Simulation summary

[r²SCAN] SrCaPd₂CuGe₃ in P1: volume = 20.1 A^3/atom
[GGA-PBEsol] La₃Fe₂N₃P₂ in I4/mmm: volume = 14.9 A^3/atom